Computed values

ωB97M-V//ωB97X-D3(BJ) run on gas-phase dissociation GaCl3(SMe2)⁺ (in loosely held pieces) → GaCl2(SMe2)⁺ + Cl (remark: not checked against measurements) finished: dissociation energy D_0 = 1.55 eV
HSE06 run on MoBe12 (space group I4/mmm), structure optimized with r2SCAN finished: average Fermi velocity = 8.22 ×10⁵ m/s